First-principles data

Crystal & Space group & Functional & Remark & Magnetization M [μB per atom] \\
\hline
In₄Se & No. 87 & HSE06+D3 & - & 0.00 \\
V3GeN & Cmcm & GGA-PBEsol & - & 0.00 \\
Sc4SeS5 & C2/m & r2SCAN+rVV10 & - & 0.00 \\
KCu₂NbS₄ & No. 40 & r²SCAN & - & 0.00 \\
BiAl2S4 & P4/nnc & r2SCANh & - & 0.00 \\
Cu2ZnSiS4 & Pmn21 & r2SCAN+rVV10 & - & 0.00 \\
Y5As4Te & Immm & r2SCAN+rVV10 & - & 0.00 \\
aragonite-type NdBO₃ & - & r2SCAN+rVV10 & 4f moments left out & 0.00 \\
Hf₂Cr₂C₃ & No. 12 & r²SCAN & - & 0.00 \\
LiNi₂Si & No. 225 & r²SCAN & - & 0.00 \\
Sr₃Ni₆Si₂P₄ & No. 71 & r²SCAN & - & 0.00 \\
hexagonal Rb₂MnF₆ & - & HSE & the magnetic order is undecided & 0.33 \\
Sm₂MnTiO₆ & No. 14 & r2SCAN+U & 4f moments left out & 0.00 \\
ScZr₂Te₄ & No. 12 & r2SCAN+rVV10 & - & 0.00 \\
Li5AsS4Br2 & Amm2 & r2SCAN+rVV10 & - & 0.00 \\
Li₂V₄O₁₁ & No. 12 & r2SCAN+D4 & - & 0.00 \\